First-principles data

GeSi3O8 in Cmmm, neutral O vacancy (site 2 of 3), 24-atom cell, from the pure elements by r2SCAN → formation energy 5.77 eV
CaGa2GeTe in P6_3mc, No. 186, neutral gallium-on-tellurium antisite, 30-atom supercell, referenced to the pure elements by MACE-MPA-0 (machine-learned potential) → formation energy 1.11 eV
Ba2SrP2O8 in R-3m, No. 166, neutral strontium-on-barium antisite, 26-atom supercell, referenced to the pure elements by PBEsol → formation energy 0.10 eV
RuCoAl4 in R-3m, No. 166, neutral aluminum vacancy defect (10-fold site), 24-atom supercell, referenced to the pure elements by PBE (remark: doubtful: it includes the strain energy of another functional's geometry) → formation energy 1.92 eV
Pt3PdSi4 in Pm, No. 6, neutral platinum vacancy defect (site 1 of 3), 32-atom supercell, referenced to the pure elements by PBEsol → formation energy 1.81 eV
HfNb2CN2 in P-3m1, No. 164, neutral niobium-on-hafnium antisite, 24-atom supercell, referenced to the pure elements by SevenNet-0 (machine-learned potential) → formation energy 2.12 eV
MnBi2Te4 in R-3m, No. 166, neutral manganese vacancy defect, 28-atom supercell, referenced to the pure elements by PBE+D3(BJ) → formation energy 0.51 eV
wurtzite magnesium telluride, neutral tellurium vacancy defect, supercell size: 36 atoms, chemical potential limit: Mg-rich by SevenNet-0+D3(BJ) (machine-learned potential) → formation energy 1.62 eV
ordered Sn0.25Si0.75 in P-4m2, No. 115, neutral lithium at an interstitial site, supercell size: 32 atoms, chemical potential limit: Si-rich by r2SCAN (remark: doubtful: it includes the strain energy of another functional's geometry) → formation energy 0.11 eV
LiHgP in R3m, No. 160, neutral phosphorus vacancy defect, biaxially strained by +3% in the (111) plane, supercell of 24 atoms, pure-element chemical potentials by PBE (remark: doubtful) → formation energy 0.98 eV
Sc2In2AlN5 in R3m, neutral In vacancy (site 2 of 2), 40-atom cell, from the pure elements by r2SCAN (remark: doubtful) → formation energy 4.99 eV
ε-nickel nitride, neutral nitrogen vacancy defect, supercell size: 24 atoms, chemical potential limit: Ni-rich by LDA (remark: doubtful: it includes the strain energy of another functional's geometry) → formation energy 0.96 eV
TiCrCo4 in F-43m, neutral Ti-on-Co antisite, 24-atom cell, from the pure elements by SevenNet-0 (machine-learned potential) → formation energy -0.30 eV
L12 Ag3In, neutral oxygen at an interstitial site, supercell size: 32 atoms, chemical potential limit: Ag-rich by PBE (remark: doubtful) → formation energy -0.53 eV
InGaAl2O6 in Cm, No. 8, neutral aluminum vacancy defect (4-fold site), 30-atom supercell, referenced to the pure elements by MACE-MPA-0 (machine-learned potential) → formation energy 12.04 eV
KMnAs in P4/nmm, No. 129, neutral potassium vacancy defect, 24-atom supercell, referenced to the pure elements by PBE (remark: doubtful: it includes the strain energy of another functional's geometry) → formation energy 1.07 eV
rutile GeO2 in P42/mnm, neutral Li interstitial, 24-atom cell, O-rich by SevenNet-l3i5 (machine-learned potential) → formation energy -0.42 eV
Hf2Si2PI in P4mm, No. 99, neutral iodine vacancy defect, 24-atom supercell, referenced to the pure elements by PBE → formation energy 2.41 eV
TiTa2N3 in I4/mmm, No. 139, neutral titanium-on-tantalum antisite, 30-atom supercell, referenced to the pure elements by WC (remark: doubtful: it includes the strain energy of another functional's geometry) → formation energy -2.02 eV
La2H5 in I4_1/amd, No. 141, neutral hydrogen vacancy defect (14-fold site), supercell size: 28 atoms, chemical potential limit: La-rich by PBEsol → formation energy -0.34 eV
ordered WS1.5Te0.5 in P3m1, No. 156, neutral tungsten interstitial, 24-atom supercell, referenced to the pure elements by LDA (remark: doubtful: it includes the strain energy of another functional's geometry) → formation energy 4.00 eV
Zr3CN in R3c, No. 161, neutral nitrogen vacancy defect, 30-atom supercell, referenced to the pure elements by LDA (remark: doubtful: it includes the strain energy of another functional's geometry) → formation energy 4.27 eV
MgCd4ZnSe6 in Cm, neutral Cd vacancy (site 4 of 4), 36-atom cell, from the pure elements by PBEsol (remark: doubtful) → formation energy 3.28 eV
ordered MoS0.5Se1.5 in P3m1, No. 156, neutral molybdenum vacancy defect (next to 3 S and 3 Se), 24-atom supercell, referenced to the pure elements by PBE+D3(BJ) → formation energy 5.82 eV